Simulation summary

formula & symmetry & functional & computed minimum vertical band gap [eV] \\
\hline
rhombohedral TiLu$_2$MgO$_6$ & R$\bar{3}$ & TPSS & 3.520 \\